First-principles data

With HSE06 ΔSCF on r2SCAN+rVV10 geometries, we obtain for an O atom (bonded to Mo, and to In of the surface; one of 2 alike) of intact adsorbed MoO2Cl2 on clean InP(110) surface (coverage 0.68 per nm²) (remark: not checked against measurements; less sure, as electrons probably drifted into a level that the hole pulls down) an O 1s XPS chemical shift referenced to the O atom bonded to Mo in the free MoO$_2$Cl$_2$ molecule of -2.64 eV. With hybrid DFT (HSE06), we obtain for a Hf atom (bonded to 5 O at 1.96 to 2.32 Å and 1 N at 2.31 Å; bonded to the added N; 0.5 Å into the amorphous HfO2 from the interface) at an O vacancy with added N (charge +2; spin moment 1 μB; 0.6 Å into the amorphous HfO2 from the interface) in a stack of amorphous HfO$_2$/amorphous InGaZn$_4$O$_7$ heterostructure (remark: one small model of the interface; includes a wider rearrangement of the stack) a ground-state IAO charge of Hf of 1.47 e. With RPBE on r2SCAN geometries, we obtain for one impact of a neutral 25 eV Ne atom on Cl-terminated Si(100)-(2×1) (one Cl per dimer atom) (incident along the normal, aimed at a point 0.1 Å from the highest Si atom, on a line that passes 0.75 Å from Cl 1.9 Å above the top and 0.10 Å from Si at the top, slab at 0 K) (remark: not checked against measurements; one trajectory, not a mean) a permanent energy change of the relaxed substrate and any sputtered or scattered species at rest, referenced to the unbombarded substrate and free projectile of 7.21 eV. With DFT-PBEsol, we obtain for the band of the Ru-F stretch of F bonded to Mo and Ru (mixed with the antisymmetric Mo-F stretch of F bonded to Mo and Ru; 3 modes per cell) at the reacting site after the step MoF6 → MoF5* + F* on bare Ru(0001) (1.0 nm² cell) (remark: the product may have lower forms) a mean bond distance of the stretching bonds of 2.155 Å. With hybrid DFT (HSE06), we obtain for an Os dopant on a Mg site in magnesia (charge +1, spin 1/2, about D4h symmetry, nucleus: Os with 6 O at 2.07 to 2.14 Å, part of the defect and with the most spin) (remark: transition-metal guests' couplings missed their lab check; much of the isotropic part may be the PAW potential's error; the PAW potential made test molecules' isotropic parts too large; the orbital term is left out, and may be large; the isotropic part lacks core polarization; in a test radical the isotropic part was over 25% off the all-electron value) a smallest-magnitude principal Os-189 HFCC of -252 MHz, an osmium-189 hyperfine tensor eigenvalue with the second-largest absolute value of -252 MHz and a largest-magnitude principal value of the ¹⁸⁹Os hyperfine tensor of -510 MHz. Calculations on Pt interstitial migration in Ta$_4$N$_3$ (I4/mmm) (vacancy-ordered rock-salt structure) with DFT (r2SCAN) (remark: not checked against measurements; the ideal crystal is unstable in this method; a lower path may be missing) yield an in-plane migration barrier, (001) plane of 3.87 eV, an upper bound on the 3D migration barrier of 4.33 eV and a solution energy at the highest saddle point, relative to bulk Pt of 8.51 eV. Calculations on H at an interstitial site in gallium(III) phosphide (net spin 0 μB at charge +1 and 1 μB at charge 0, in a metastable form at charge 0) with DFT (r2SCAN) (remark: one charge is never the lowest (negative U)) yield a ΔQ in the one-dimensional configuration coordinate diagram (+1/0) of 2.14 amu^½ Å and a maximum displacement of any atom between the q = +1 and q = 0 geometries of 0.19 Å. With r2SCAN+rVV10, we obtain for La-doped antipolar orthorhombic Pbca HfO$_2$ with 12.5% La on the cation sites and 3.12% charge-compensating O vacancies on the O sites (clamped to the polar phase's (111) plane at -2% biaxial strain, in its own lowest orientation, one quasi-random Hf28La4O62 cell) (remark: not checked against measurements) a shortest pseudocubic lattice parameter of 5.016 Å, an intermediate pseudocubic lattice constant of 5.125 Å and a longest pseudocubic axis of 5.245 Å. Calculations on cadmium on the zinc sublattice at a threading screw dislocation with b = [0001] in zinc(II) oxide (P6$_3$mc) (Burgers vector [0001], line along [0001], lowest core structure found, one defect per 10.4 Å of line) with DFT (r2SCAN) yield a d$_{NN}$(Cd) at the dislocation core, q = 0 of 2.29 Å, a Löwdin atomic charge of Cd at the dislocation core (defect charge state 0) of 1.44 e, a distance from the dislocation core center to the most stable site, q = 0 of 1.8 Å and an excess Voronoi cell volume in the defect-free core at its preferred segregation site (charge state 0) of 7.7 %. With r2SCAN ΔSCF on r2SCAN+rVV10 geometries, we obtain for an O atom (bonded to Ru, and to As and In of the surface) of intact adsorbed RuO4 on clean In$_{0.5}$Ga$_{0.5}$As(110) surface (coverage 0.69 per nm²) (remark: not checked against measurements; the alloy is an ordered stand-in; a bond of the surface opens; less sure, as electrons probably drifted into a level that the hole pulls down) an O 1s XPS chemical shift referenced to the O atom bonded to Ru in the free RuO$_4$ molecule of -3.34 eV and a final-state component ΔE$_{final}$ of the O 1s shift from O bonded to Ru in RuO$_4$ gas of -2.37 eV. With DFT (r2SCAN), we obtain for an Al dopant on a Si site paired with Li at an interstitial site in α-quartz silicon dioxide (P3$_2$21) (charge 0) (remark: such values missed their lab check) an initial-state O 1s core-level shift (CLS) in binding energy vs. pristine bulk, mean over 2 atoms 1.3 Å from the defect centre of -0.64 eV, an O 1s E$_B$(defective) − E$_B$(pristine) in the initial-state picture for an atom 2.6 Å from the defect centre of -1.23 eV, an O 1s E$_B$(defective) − E$_B$(pristine) in the initial-state picture for an atom 2.7 Å from the defect centre of -1.24 eV, an initial-state Si 2p core-level shift (CLS) in binding energy vs. pristine bulk, mean over 2 atoms 2.7 Å from the defect centre of -0.27 eV, an initial-state O 1s core-level shift (CLS) in binding energy vs. pristine bulk, mean over 2 atoms 3.1 Å from the defect centre of 0.78 eV and an initial-state O 1s core-level shift (CLS) in binding energy vs. pristine bulk, mean over 2 atoms 3.5 Å from the defect centre of 0.00 eV. With r2SCAN ΔSCF on r2SCAN+rVV10 geometries, we obtain for an In atom (in C2H6InO3; bonded to 2 C, and to 2 O of the surface) of the adsorbed product of the step O-InMe2* + O3 → O-InMe(CH2-OOOH)* (earlier: InMe3 binds at O-H and loses Me as CH4) on bixbyite-phase In$_2$O$_3$(111) after hydroxylation, with 3.4 OH/nm² in bridging positions (coverage 0.56 per nm²) (remark: not checked against measurements; the product may have lower forms) an In 3d5/2 CLS w.r.t. In bound to 3 C in gaseous Me3In of -1.26 eV, an initial-state component of the In 3d5/2 CLS relative to In bonded to 3 C in gaseous TMIn of -0.07 eV and an indium 3d5/2 core-level shift, final-state component, relative to In bonded to 3 C in gaseous trimethylindium (TMIn) of -1.19 eV. Calculations on the band of the bend of OH bonded to Hf and Mo (mixed with the bend of OH bonded to two Hf; one mode per cell) at the reacting site after the step O-H* + MoO2Cl2 → O-MoO2Cl* + HCl on amorphous HfO2 with 6.7 OH per nm² (1.2 nm² cell) with rev-vdW-DF2 (remark: such values missed their lab check in r2SCAN+rVV10; one small patch, and a learned potential made the glass; the product may have lower forms) yield an ω$_{harm}$ of 811 cm^-1. With DFT (r2SCAN), we obtain for complex of one oxygen vacancy and 2 hydrogen atoms near the m-HfO$_2$(001)/a-SiO$_2$ interface (0.7 Å into the monoclinic HfO2 from interface 1) (remark: one site in one model; one charge is only metastable; the same calculation in HSE06 missed its lab check) a (0/-1) charge transition level above the VBM of monoclinic HfO$_2$ of 4.74 eV and a (-1/-2) charge transition level above the VBM of monoclinic HfO$_2$ of 4.78 eV. Calculations on a Ge dopant on an Y site paired with a Ge dopant on an Y site in cubic yttrium(III) oxide (Ia-3) (in its lowest form at each charge) with DD-r2SCAN (remark: not checked against measurements) yield a lowest principal elastic dipole moment at charge 0 (positive sign: defect expands the lattice) of -9.9 eV, a median of the three elastic dipole tensor eigenvalues for the defect with charge 0 (positive when the crystal tends to expand) of -5.1 eV and a largest eigenvalue of the defect force-dipole tensor at charge 0 (positive when the defect expands the lattice) of -3.2 eV. Calculations on an O atom (neighbours Ga at 1.87 Å (which has 5 O), In at 2.04 Å (4 O), In at 2.07 Å (6 O); 2.73 Å from the defect) at interstitial H (charge -1; as H on metal; nearest metals Ga at 1.6 Å, In at 2.0 Å, In at 3.3 Å, Ga at 3.4 Å and Ga at 3.5 Å) in indium gallium oxide (amorphous, 1 In per 5 Ga) with r2SCAN ΔSCF (remark: not checked against measurements; a learned potential made the glass; usually not the lowest form at this charge; without the cell's charged background, about 0.2 eV higher per unit of positive charge) yield an O 1s core-level shift (CLS) from the mean O binding energy in the pristine film of -0.26 eV. Calculations on gaseous Ir(iPr-amd)(C2H4) (name: (N,N'-diisopropylacetamidinato)(ethylene)iridium) with ωB97M-V//ωB97X-D3(BJ) (remark: not checked against measurements) yield a first vertical ionization energy of 6.28 eV, a first adiabatic ionization energy of 6.08 eV, an adiabatic EA of 1.11 eV and a vertical electron detachment energy of the anion of 1.63 eV. Calculations on the reaction H2* + Cl* → HCl* + H* on Si-terminated PtSi(011) (axes b < a < c) precovered with 6.3 Cl per nm² (1.58 nm² cell) with RPBE//rev-vdW-DF2 (remark: the layer rearranges into a higher form than its reference, and a lower one may exist) yield an activation barrier with respect to the separately adsorbed reactants of 1.10 eV. Calculations on the gas-phase dissociative electron attachment e⁻ + Htriaz → (CH3)2CHNHNNC(CH3)2 + H⁻ (parent molecule: 1,3-diisopropyltriazene) with CCSD(T)//ωB97X-D3(BJ) (remark: not checked against measurements) yield a 0 K thermochemical limit for the reaction of 2.62 eV. With r2SCAN+rVV10, we obtain for the reaction Si-CH3 + H2S → Si-SH + CH4 of one molecule with one Si-CH3 bond in Si$_{30}$C$_{10}$O$_{55}$H$_{30}$ supercell representing OSG (SiCOH) with 1 terminal methyl per 3 Si (at one 1.84 Å bond picked for a low transition state, with the attacked Si bonded to 3 O and 1 C, and the leaving C to 3 H and 1 Si at angles of 109°, 111° and 112° to the bond) (remark: not checked against measurements; the glass is a bond-switching model) a pre-reaction complex (PRC) formation energy from the free gas molecule and the empty glass host of -0.44 eV. With RPBE//r2SCAN+rVV10, we obtain for the reaction N2H4 → NHNH2* + H* (dissociative adsorption) on bare anatase TiO2(101) (1.16 nm² cell) (remark: r2SCAN+rVV10 missed its lab check on barriers; a higher saddle may lie on the way) a barrier height ΔE‡ referenced to the adsorbed reactant state of 1.21 eV, a ΔE‡ relative to separated reactants of 0.58 eV and an activation energy of the backward reaction of 0.26 eV. With r2SCAN+rVV10, we obtain for the reaction Cl* + H* → HCl(g) (recombinative desorption) at neighbouring atoms of two dimers in one row (Ge-Cl and Si-H) on otherwise H-passivated Ge(001)-2×1 surface (2.56 nm² cell) (remark: this method missed its lab check on barriers; no saddle was found) a ΔE‡ of 2.70 eV. With PBEsol at r2SCAN's lattice, we obtain for a Mg dopant on a Si site paired with a vacancy on the C sublattice in 4H-silicon carbide (P6$_3$mc) (4H polytype, charge -1, Cs symmetry) an interatomic distance d_Mg–C from the defect Mg, averaged over 3 adjacent C atoms of 2.104 Å. With RPBE//rev-vdW-DF2, we obtain for decomposition of adsorbed Ir(CH$_2$CHCH$_2$)$_3$ to adsorbed Ir(CH$_2$CHCH$_2$)$_2$ and adsorbed CH$_2$CHCH$_2$ on the Ir(100) surface (remark: this method puts whole depositions too far uphill) a reaction energy with each species adsorbed separately of -3.19 eV.